{"formula": "orthorhombic PbZr3O8", "sg": "Cmmm", "xc": "PBE", "remark": "doubtful: it includes the strain energy of another functional's geometry", "heat of formation [eV atom⁻¹]": -2.7}
{"formula": "β-platinous iodide", "xc": "PET-OMAD-S (machine-learned potential)", "heat of formation [eV atom⁻¹]": -0.3, "observed": "PtI2 (phase not stated): formation enthalpy = -17 kJ/mol (298.15 K)"}
{"formula": "TiSnSe4", "sg": "P2/m", "case": "sheet, 1 layer", "xc": "LDA", "remark": "doubtful: it includes the strain energy of another functional's geometry", "heat of formation [eV atom⁻¹]": -0.6}
{"formula": "orthorhombic Al2InAs3", "sg": "Cmc21", "xc": "LDA", "remark": "doubtful: it includes the strain energy of another functional's geometry", "heat of formation [eV atom⁻¹]": -0.4}
{"formula": "monoclinic HfTiV2O8", "sg": "P2", "xc": "r2SCAN", "remark": "doubtful: it includes the strain energy of another functional's geometry", "heat of formation [eV atom⁻¹]": -3.1}
{"formula": "PdAuSn8", "sg": "C222", "xc": "RPBE", "remark": "doubtful: it includes the strain energy of another functional's geometry", "heat of formation [eV atom⁻¹]": -0.1}
{"formula": "monoclinic GaAl5As2P4", "sg": "Cm", "xc": "PBE", "heat of formation [eV atom⁻¹]": -0.3}
{"formula": "HgAs2O6", "sg": "P-31m", "xc": "SevenNet-l3i5+D3(BJ) (machine-learned potential)", "heat of formation [eV atom⁻¹]": -1.1}
{"formula": "orthorhombic MoVS4", "sg": "Pmmn", "xc": "LDA", "heat of formation [eV atom⁻¹]": -1.1}
{"formula": "orthorhombic TiVO4", "sg": "Cmcm", "xc": "PBE", "heat of formation [eV atom⁻¹]": -2.6}
{"formula": "tetragonal KInTe2", "sg": "I4/mcm", "xc": "PET-OMAD-S (machine-learned potential)", "heat of formation [eV atom⁻¹]": -0.7}
{"formula": "orthorhombic SnMoS4", "sg": "Pmmn", "case": "2D sheet, 1-layer", "xc": "r²SCAN+rVV10", "remark": "doubtful: it includes the strain energy of another functional's geometry", "heat of formation [eV atom⁻¹]": -0.4}